Computed values

Compound, Space group, Case, Functional, ⟨d(S–Si)⟩ over 3 Si neighbors of the defect S [angstrom]
4H-SiC, P63mc, "C vacancy defect complexed with a S-on-C substitution (Vac_C–S_C), 4H, q = +2, Cs symmetry", RPBE at r²SCAN's lattice, 2.187